Calculated properties

Ca2Cu2I in P-6m2, No. 187
functional: PBE
enthalpy of formation: -0.59 eV per atom

KLi6BiO6 in R-3m, No. 166
functional: HSE06
enthalpy of formation: -1.71 eV per atom

LuAu3 in Pmmn, No. 59
functional: r2SCAN+rVV10
enthalpy of formation: -0.74 eV per atom

Mg2PdSi in F-43m, No. 216
functional: r2SCAN
enthalpy of formation: -0.25 eV per atom

Cs2GeSbAs in Pbam, No. 55
functional: r2SCAN+rVV10
enthalpy of formation: -0.51 eV per atom

SrInN in P4/nmm, No. 129
functional: PBEsol
enthalpy of formation: -0.53 eV per atom

DyMoB4 in Pbam, No. 55
functional: r2SCAN
enthalpy of formation: -0.69 eV per atom

VP2 in C2/m, No. 12
functional: r2SCAN+rVV10
enthalpy of formation: -0.69 eV per atom

PbF2 in Fm-3m, No. 225
functional: r2SCAN
enthalpy of formation: -2.56 eV per atom
observed: formation enthalpy = -675.99 kJ/mol (beta, 298.15 K)

Pt3Sn2Se6 in P3m1, No. 156
functional: HSE06
enthalpy of formation: -0.53 eV per atom

AuAl9 in Cmcm, No. 63
functional: r2SCAN
enthalpy of formation: -0.10 eV per atom

NaGa2 in Imma
functional: PBEsol
enthalpy of formation: -0.15 eV per atom